DFT results

Nb1 O4 Ti1(100) (Cmmm, orthorhombic) (t_film = 6.6 Å) was studied in GGA-PBE, where its work function equals 4.62 eV.